[HSE06] ThV(BO3)2 (R-3), temperature: 300, grain: 50: four-phonon scattering fraction for heat-carrying phonons at room temperature (BTE, HSE06) = 6.0 %, phonon mean free path at 50% cumulative lattice thermal conductivity at room temperature (BTE, HSE06) = 31.6 nm, proportion of κ_lat remaining with grain-boundary scattering in 50 nm grains at room temperature (HSE06 hybrid functional) = 61 %
[Meep, on r²SCAN with the gap of HSE06] Ti2InO5 (C2/m), gap: HSE06, wavelength: 248, period: 100, width: 30, height: 150: ER of the wire-grid polarizer (WGP) at 248 nm = 34.4 dB, optical transmission through the wire-grid polarizer (WGP) at 248 nm = 44 %
[r2SCAN] CoCu2Ga2 (I4/mmm): compression modulus = 157 GPa
[HSE06] NbPbTl3O5 (Cm): net magnetic moment μ = 0.00 Bohr magnetons per atom